Simulation summary

Formula & Symmetry & Theory & Remark & Result \\
\hline
Cs$_{2}$Ta$_{3}$W$_{3}$Te$_{4}$S$_{8}$ & Pmm2 & r²SCAN & - & bulk modulus B$_{0}$ 33 GPa \\
BaY2Hf4Te12 & C2/m & r²SCAN & - & bulk modulus B$_{0}$ 21 GPa \\
(310)-oriented La$_{5}$InSe$_{4}$ surface & I4/m & r²SCAN & on (310), nearest to In and La & activation barrier E$_{a}$ for H$_{2}$(ads) dissociation calculated with the r2SCAN functional 0.80 eV; activation barrier E$_{a}$ for dissociative adsorption of H$_{2}$(g) calculated with the r2SCAN functional 0.62 eV; E$_{TS}$(H$_{2}$ dissociation, r²SCAN) 0.62 eV \\
ordered In$_{0.25}$Ga$_{0.75}$Te & Pm & HSE & - & calculated smallest direct gap 1.65 eV; calculated E$_{gap}$ with SO coupling 1.55 eV \\